Computed values

Task: estimate the r²SCAN result for UMn2P2 in Pnma.
Answer: magnetic moment 0.00 μB/atom

Task: estimate the r²SCAN result for LuGaO3 in R3c.
Answer: magnetic moment 0.00 μB/atom

Q: What does r²SCAN give for AlHTe in Cmc21?
A: The magnetic moment is 0.00 μB/atom.

Q: What does r²SCAN give for Sc3Bi in P63/mmc?
A: The magnetic moment is 0.00 μB/atom.

Q: What does r2SCAN+rVV10 give for ReTe2 in P-1?
A: The magnetic moment is 0.00 μB/atom.

Task: estimate the r2SCAN+rVV10 result for Rb2NaTaS4 in C2.
Answer: magnetic moment 0.00 μB/atom

Q: What does HSEsol give for CaMgPoTe in I212121?
A: The magnetic moment is 0.00 μB/atom.

Task: estimate the r²SCAN result for Ba3Cr2O8 in C2.
Answer: magnetic moment 0.15 μB/atom

Task: estimate the r²SCAN result for CoCuAl2 in Fm-3m.
Answer: magnetic moment 0.00 μB/atom

Q: What does r²SCAN give for Cu3Cl4 in P21/c (remark: the magnetic order is undecided)?
A: The magnetic moment is 0.14 μB/atom.

Task: estimate the r²SCAN result for FeReN2 in P63/mmc.
Answer: magnetic moment 0.84 μB/atom

Task: estimate the r2SCAN+U result for LaFeO2 in R-3m.
Answer: magnetic moment 0.00 μB/atom

Task: estimate the r²SCAN result for NaAlS2 in R-3m.
Answer: magnetic moment 0.00 μB/atom

Q: What does GGA-PBE give for La8Ir3Si3 in R3?
A: The magnetic moment is 0.00 μB/atom.

Q: What does r²SCAN give for MgNiF6 in R-3?
A: The magnetic moment is 0.00 μB/atom.

Task: estimate the r²SCAN result for K2NaNbO2(O2)2 in P21.
Answer: magnetic moment 0.00 μB/atom